Task: estimate the r2SCAN+rVV10 result for the reaction O-H* + HfCp2Me2 → O-Hf(C5H5)Me2* + CpH (HfCp2Me2 = bis(cyclopentadienyl)dimethylhafnium) on amorphous SiO$_{2}$ with 4.1×10¹⁴ OH/cm² (A = 1.45 nm² per cell) (remark: this method missed its lab check on barriers; one patch of a glass that a learned potential made; the saddle may be that of another motion; the slab has a lower form).
Answer: E$_{a}$ from the adsorbed state 1.56 eV and transition-state energy referenced to the reactants at infinite separation 0.36 eV

Task: estimate the HSE06-D3(BJ)//r2SCAN+rVV10 with a ωB97M-V cluster correction result for the reaction Si-H* + TaCl5 → Si-TaCl4* + HCl (ligand exchange on a hydrogen-ended surface) on Si(100)-2×1 fully terminated by H–Si–Si–H dimers (in-plane supercell area of 1.18 nm²) (remark: not checked against measurements).
Answer: E$_{a}$ (from the adsorbed state) 1.43 eV, E(TS) − E(separated reactants) 0.49 eV, reverse barrier from the adsorbed products 0.36 eV and effective activation barrier E$_{eff}$ (maximum height of any state above any preceding state, desorption included) 1.43 eV